Simulation summary

When InTaS2 in P-6m2 is calculated with r²SCAN+rVV10, the ΔHf is -1.02 eV per atom.